Simulation summary

We ran r²SCAN on HSE06 geometries on Nb on Zr's site next to interstitial H in monoclinic ZrO2 (space group P21/c) (charge -1, spin 1/2, about C1 symmetry, nucleus: O with 3 Zr at 2.15 to 2.20 Å, 1 H at 2.26 Å and 1 Nb at 2.26 Å, 2.26 Å from the atom with the most spin) (remark: in a test radical the isotropic part was over 25% off the all-electron value) and found that its isotropic ¹⁷O hyperfine coupling a is 0.15 MHz and its axial ¹⁷O hyperfine coupling b (A∥ = a + 2b) is -1.97 MHz.
We ran PBEsol on HSE06 geometries on a complex of a tungsten substitutional on hafnium and a lutetium substitutional on hafnium in m-hafnia (charge -1, spin 1, about C1 symmetry, nucleus: O with 1 W at 1.99 Å, 1 Hf at 2.03 Å and 1 Lu at 2.27 Å, 1.99 Å from the atom with the most spin) and found that its isotropic ¹⁷O hyperfine coupling a is 1.25 MHz, its axial ¹⁷O hyperfine coupling b (A∥ = a + 2b) is -2.55 MHz, its quadrupole coupling eQVzz/h of ¹⁷O is -2.36 MHz and its net spin on the atom (in its Voronoi cell) is 0.070 electrons.
When Fe on Hf's site in HfSiO4 (space group I41/amd) (charge +1, spin 7/2, about C1 symmetry, nucleus: O with 1 Si at 1.63 Å, 1 Fe at 2.03 Å and 1 Hf at 2.13 Å, 2.03 Å from the atom with the most spin) is calculated with PBEsol on HSE06 geometries (remark: not a gapped ground state in this method), the isotropic ¹⁷O hyperfine coupling a is -7.81 MHz, the axial ¹⁷O hyperfine coupling b (A∥ = a + 2b) is -2.74 MHz, the quadrupole coupling eQVzz/h of ¹⁷O is 2.72 MHz and the net spin on the atom (in its Voronoi cell) is 0.150 electrons.
When a complex of a zinc substitutional on aluminum and a zinc substitutional on aluminum in α-aluminum oxide (charge 0, spin 1, about Ci symmetry, nucleus: O with 4 Al at 1.87 to 2.01 Å, 2.59 Å from the atom with the most spin, mean of 2 alike) is calculated with DFT-HSE06 (remark: HSE06, which gave the structure, may spread the hole too far), the isotropic ¹⁷O hyperfine coupling a is -4.94 MHz, the axial ¹⁷O hyperfine coupling b (A∥ = a + 2b) is -6.35 MHz, the quadrupole coupling eQVzz/h of ¹⁷O is 1.26 MHz, the field-gradient asymmetry η is 0.83, the net spin on the atom (in its Voronoi cell) is 0.071 electrons and the net s spin on the atom (in its PAW sphere) is 0.002 electrons.
We ran DFT-HSE06 on a complex of a titanium substitutional on magnesium and a boron substitutional on magnesium in periclase (magnesia) (charge +2, spin 1/2, about C1 symmetry, nucleus: O with 5 Mg at 2.09 to 2.16 Å and 1 Ti at 2.10 Å, 2.1 Å from the atom with the most spin) and found that its isotropic ¹⁷O hyperfine coupling a is 0.84 MHz, its axial ¹⁷O hyperfine coupling b (A∥ = a + 2b) is -3.65 MHz, its quadrupole coupling eQVzz/h of ¹⁷O is 0.51 MHz, its field-gradient asymmetry η is 0.60, its net spin on the atom (in its Voronoi cell) is 0.026 electrons and its net p spin on the atom (in its PAW sphere) is 0.008 electrons.
When a complex of a zinc substitutional on gallium and a tin substitutional on gallium in β-gallium(III) oxide (space group C2/m) (charge +1, spin 1/2, on the Ga site with 4 O at a mean 1.84 Å and the Ga site with 6 O at a mean 2.00 Å, about Cs symmetry, nucleus: O with 3 Ga at 1.84 to 1.92 Å, 2.78 Å from the atom with the most spin, mean of 2 alike) is calculated with DFT-HSE06, the isotropic ¹⁷O hyperfine coupling a is -2.52 MHz, the axial ¹⁷O hyperfine coupling b (A∥ = a + 2b) is -3.98 MHz, the quadrupole coupling eQVzz/h of ¹⁷O is 6.85 MHz, the field-gradient asymmetry η is 0.11, the net spin on the atom (in its Voronoi cell) is 0.020 electrons and the net s spin on the atom (in its PAW sphere) is 0.001 electrons.
When a complex of a hafnium substitutional on silicon and a germanium substitutional on silicon in quartz (silicon dioxide) (space group P3₂21) (charge -1, spin 1/2, about C1 symmetry, nucleus: O with 1 Si at 1.59 Å and 1 Ge at 1.83 Å, 1.83 Å from the atom with the most spin) is calculated with DFT-HSE06 (remark: a lower, rearranged state exists), the isotropic ¹⁷O hyperfine coupling a is -139 MHz, the axial ¹⁷O hyperfine coupling b (A∥ = a + 2b) is -20.2 MHz, the quadrupole coupling eQVzz/h of ¹⁷O is -4.62 MHz, the field-gradient asymmetry η is 0.60, the net spin on the atom (in its Voronoi cell) is 0.130 electrons and the net s spin on the atom (in its PAW sphere) is 0.016 electrons.
We ran DFT-HSE06 on a complex of a titanium substitutional on hafnium and an aluminum substitutional on zirconium in HfZrO₄ (HZO) (space group Pc) (polar orthorhombic phase, Hf and Zr in alternate (001) planes, charge -2, spin 1/2, about C1 symmetry, nucleus: O with 1 Al at 1.91 Å, 1 Hf at 2.06 Å and 1 Zr at 2.18 Å, 2.79 Å from the atom with the most spin) and found that its isotropic ¹⁷O hyperfine coupling a is -3.02 MHz, its axial ¹⁷O hyperfine coupling b (A∥ = a + 2b) is -0.84 MHz, its quadrupole coupling eQVzz/h of ¹⁷O is -1.82 MHz, its field-gradient asymmetry η is 0.09, its net spin on the atom (in its Voronoi cell) is 0.005 electrons and its net p spin on the atom (in its PAW sphere) is 0.002 electrons.